DFT results

When AgAuSe (space group C2/m) is calculated with HSE06, the calculated least direct gap is 1.59 eV and the calculated band gap with spin-orbit coupling is 1.22 eV.